Calculated properties

| Formula | Space group | Case | Method | Remark | Result |
|---|---|---|---|---|---|
| elementary step Al(CH₃)₃* → Al(CH₃)₂* + CH₃* over the Al termination of θ-CuAl₂(001) in the presence of 6.8 preadsorbed CH₃ species per nm² | - | surface cell area 1.46 nm² | harmonic transition-state theory on RPBE//rev-vdW-DF2 | the surface itself rearranges; the layer rearranges into a higher form than its reference, and a lower one may exist | log10(k_rev/s⁻¹) at 300 °C, per site at unit coverages 7.5; log10(sr) at 300 °C, with sr the reactive sticking coefficient without blocking by the layer -28.1 |
| W-substituted beta-Ga₂O₃ (C2/m, Ga-site fraction 1.67%, dopant concentration 6.3×10²⁰ cm⁻³) | - | r2SCAN cell dimensions of the dopant-free crystal, periodic neutral dopants on 6-coordinate sites with O ligands, local point group m, spin-orbit effects excluded | TASK on r²SCAN geometries | not checked against measurements | total moment μ_tot per dopant 3 μ_B; W local moment 2.40 μ_B; magnetic moment on the nearest neighbors of W 0.00 μ_B |
| pyrrole adsorbed on hydroxylated α-Al2O3(0001), with 15.3 bridging OH per nm² | - | coverage 0.73 per nm², intact | HSE06-D3//r²SCAN+rVV10 | not checked against measurements | Ead (negative values indicate attraction to the surface) -0.71 eV |
| NiPdAs | P-62m | r2SCAN structure | HSE06 + Boltzmann transport with a constant relaxation time | the same calculation in r2SCAN missed its lab check on Hall coefficients for a constant mean free path | ordinary Hall coefficient for B ∥ a and ωcτ ≪ 1 at 295 K (RH < 0 for electrons) 2.22 ×10⁻¹⁰ m³/C; low-field ordinary Hall coefficient RH at 295 K for B ∥ c -3.25 ×10⁻¹⁰ m³/C; ordinary ⟨RH⟩ (295 K, B → 0, orientation average) 0.393 ×10⁻¹⁰ m³/C |
| amorphous InGaZnO₄ capped with amorphous Al₂O₃ | - | added F atom (bonded to 1 Al at 1.73 Å and 1 In at 2.30 Å with an angle of 117°; 2.3 Å into the amorphous Al2O3 from the interface) at an O vacancy with added F (charge +1; 2.3 Å into the amorphous Al2O3 from the interface) in a stack | HSE06 ΔSCF | atoms' shifts narrowly missed their lab check; one small model of the interface | F 1s binding energy relative to the valence band maximum of amorphous InGaZnO₄, calibrated to one measured peak 683.22 eV |
| clean TiN(100) surface | - | reaction [C4H9O3P]H* + Hf(NMe2)4 → [C4H9O3P]Hf(NMe2)3* + HNMe2 (Hf(NMe2)4 = tetrakis(dimethylamido)hafnium) at a full inhibitor layer of butylphosphonic acid (bound by BuPO3H2 → PC4H10O3* + ½ H2; 5.6 per nm²), less one molecule per cell,, 1.78 nm² supercell | rev-vdW-DF2//r²SCAN+rVV10 | not checked against measurements | reaction energy to the adsorbed products, relative to the separated reactants 1.51 eV; net reaction energy with reactants and products at infinite separation 0.91 eV |
| a-InGaZnO (In:Ga:Zn = 1:2:1) with one O atom replaced by N | - | on O site, pre-defect bond distances to Ga/In/In = 1.86/2.06/2.16 Å, EC − EF = 0, w.r.t. ½N₂ and ½O₂ | DD-PBE0 | a learned potential made the glass; not checked against measurements, and a related check on crystals missed; a single hole may be bound too weakly; one site in one model; may include the glass's own relaxation | formation energy in charge state 0 4.66 eV |
| oxygen-vacancy–fluorine complex near the interface of an amorphous HfO₂ film on amorphous InGaZnO₄ | - | at a depth of 1.0 Å in amorphous InGaZnO₄ from interface 1 | HSE06 hybrid DFT | one site in one model | net spin polarization N↑ − N↓ in charge state +1 0.00 μ_B; shortest bond distance from the F atom, to a neighbouring In, charge state +1 2.106 Å; atomic charge of F in the intrinsic atomic orbital basis, charge state +1 -0.62 e |
| zinc-blende BP | F-43m | F on P's site | r2SCAN meta-GGA | - | nearest-neighbour F–B distance, charge state -1 1.42 Å; off-center displacement of F (charge state -1) 0.61 Å |
| single gas-phase pair of neutral N and S atoms | - | collision: head-on, energy: CM frame, electronic state: lowest found | scalar-relativistic r²SCAN | not checked against measurements | distance of closest approach at 1000 eV 0.3174 Å; distance of closest approach at 3000 eV 0.1874 Å |
| oxygen vacancy near the interface of silicon (001) with Al₂O₃ | - | 4.3 Å into the amorphous Al2O3 from interface 1, the upper (001) face of Si against Al2O3, at a site bonded to 3 Al, Fermi level at the VBM of Si, against O2 molecules | HSE06 hybrid DFT | one site in one model; includes a wider rearrangement of the stack; not converged with the cell's size; a lower structure may be missing; not checked against measurements | defect formation energy in charge state +2 3.48 eV |
| amorphous InGaZnO4 (cooled at 270 K/ps) | - | O atom (bonded to 1 In and 2 Ga; 3.86 Å from the defect) at an O vacancy (charge +2; the missing O was bonded to 1 In and 2 Ga; nearest metals Ga at 2.1 Å, In at 2.2 Å, Ga at 2.4 Å, Zn at 3.0 Å and Ga at 3.0 Å) | LAK on r²SCAN geometries | such values missed their lab check; a learned potential made the glass; includes a lasting rearrangement of the glass | ¹⁷O quadrupolar coupling constant C_Q 4.50 MHz |